Calculated properties

## MoSeTe (Pnnm), 2D sheet, 2 layers
HSEsol results
ionization energy: 5.4 eV

## CaScHf2N4 (Imma), (1 1 0) slab, 11.4 Å film
HISS results
remark: doubtful: it includes the strain energy of another functional's geometry
surface energy: 1.3 J/m2

## Co5Pd3 (R3m), (11-20) slab, 6.5 Å film
r2SCAN+rVV10 results
density of states within about 0.2 eV of the Fermi level: 0.783 states/eV per atom
spin polarisation near the Fermi level: -60.52 %
largest spin moment on one atom: 2.236 μB

## NbMoN (P4/nmm), (100) surface, 12.3 Å film
optB88-vdW results
work function: 4.1 eV

## ZrTi2SiO8 (Cmmm), neutral missing O atom (VO) (next to 1 Si and 2 Ti), 48-atom cell, from the pure elements
MACE-MPA-0+D3(BJ) (machine-learned potential) results
formation energy: 3.4 eV

## HfTi3C3N (R3m), Na substituting for Hf (NaHf), 1 in 4
r²SCAN results
substitution energy: 5.0 eV

## NiVO4 (C2/m), (0 0 1) slab, 12.0 Å film
SevenNet-0 (machine-learned potential) results
surface energy: 0.4 J/m2

## Mg4TiPt5 (P4/mmm)
r²SCAN results
volume: 16 Å³/atom

## W3MoRu12 (Pmm2), neutral missing Ru atom (VRu) (site 2 of 8), 32-atom cell
r²SCAN results
mean outward shift of the defect site's first shell of neighbours: -0.019 Å
largest shift of a host atom: 0.049 Å

## Sr2TiTaO6 (Fm-3m), neutral antisite Sr on the Ti sublattice (SrTi), 40-atom cell, from the pure elements
SevenNet-l3i5 (machine-learned potential) results
formation energy: 4.6 eV

## LaYAgCu (P4mm)
r2SCAN+SOC results
remark: doubtful
mean Fermi velocity: 4.209 10⁵ m/s

## MgSe (I-43m)
r²SCAN results
volume: 33 Å³/atom

## Cs4KCuO2Se (P4/mmm), neutral antisite Cu on the Se sublattice (CuSe), 36-atom cell
r²SCAN results
remark: doubtful
calculated widest gap near the Fermi level: 0.782 eV

## HfIrSn (F-43m)
r²SCAN results
volume: 21 Å³/atom

## D024 TiPd3 (P63/mmc), V substituting for Ti (site 2 of 2), 1 in 12
r²SCAN results
remark: doubtful: the run may have ended in a false, metastable or unconverged electronic or spin state
density of states within about 0.4 eV of the Fermi level: 0.357 states/eV per atom
spin polarisation near the Fermi level: 25.06 %
net spin moment of the cell: 2.607 μB
largest spin moment on one atom: 2.143 μB

## CaFe3O4 (Pm-3m)
HSEsol results
net magnetic moment: 1.5 μB/atom

## Ti3AlC (C2/m), Sb substituting for Ti, 1 in 21
r²SCAN results
density of states within about 0.4 eV of the Fermi level: 0.675 states/eV per atom

## Ca3Ag2Ge4 (C2/m), (010) surface, 4.4 Å film
HSE06 results
density of states within about 0.2 eV of the Fermi level: 0.463 states/eV per atom

## IrCu3 (R-3m)
r2SCAN+SOC results
remark: doubtful: it includes the strain energy of another functional's geometry
formation energy: 0.0 eV/atom

## AgSn4Se5 (I4/m), (1 1 0) slab, 13.0 Å film
HSE06 results
calculated band gap: 0.0 eV

## PtPdS4 (P21/c), neutral antisite Pt on the Pd sublattice (PtPd), 24-atom cell, from the pure elements
LAK results
remark: doubtful: it includes the strain energy of another functional's geometry
formation energy: -0.3 eV

## Mg2PtSn (P4/mmm), (110) surface, 6.6 Å film
vdW-DF2 results
work function: 4.4 eV

## orthorhombic BaCu2S2, (0 0 1) slab, 20.4 Å film
HSE06 results
surface energy: 0.6 J/m2

## Al7P2As5 (Imm2), Sb substituting for As (site 3 of 3), 1 in 10
PBEsol+SOC results
calculated widest gap near the Fermi level: 0.988 eV
calculated gap between filled and empty levels: 0.988 eV

## Ni4Al (C2/m)
r²SCAN results
lattice constant a: 7.812 Å
lattice constant b: 3.557 Å
lattice constant c: 5.524 Å

## Y5Ge3 (Fmmm), As substituting for Ge (9-fold site), 1 in 12
HSE06 results
substitution energy: -0.9 eV

## La2RuIr3 (P63/mmc), (10-10) slab, 14.1 Å film
PBEsol results
surface energy: 1.8 J/m2

## LuHCl, 2D sheet
r2SCAN+SOC results
calculated widest gap near the Fermi level: 2.433 eV
calculated gap between filled and empty levels: 0.000 eV

## CdSnSb2 (I-42d)
PBEsol results
elastic constant C44: 24.11 GPa
Poisson's ratio (Hill average): 0.314
longitudinal speed of sound in a polycrystal: 3.422 km/s
transverse speed of sound in a polycrystal: 1.781 km/s
elastic Debye temperature: 182.6 K

## Ti2GeO6 (C2/c), (110) surface, 7.7 Å film
HSEsol results
remark: doubtful: it includes the strain energy of another functional's geometry
surface energy: 0.3 J/m2

## La3ZnO (Imma), neutral missing La atom (VLa) (13-fold site), 30-atom cell
HSE06 results
remark: doubtful: a label or description may not fit the structure that was computed
density of states within about 0.4 eV of the Fermi level: 0.552 states/eV per atom

## B2 PdIn, W substituting for In (WIn), 1 in 16
BEEF-vdW results
remark: doubtful: it includes the strain energy of another functional's geometry
substitution energy: 3.0 eV